Calculated properties

| Formula | Symmetry | Method | N(E) within ~0.2 eV of EF [states/eV per atom] |
|---|---|---|---|
| zirconium monosilicide | Cmmm, No. 65 | rSCAN | 0.410 |